Simulation summary

With DFT (LDA), we obtain for a freestanding sheet of lead selenide (#63) (4-layer) a calculated band gap of 0.78 eV. In the lab, bulk PbSe (halite, Fm-3m) shows a band gap of 0.27 eV.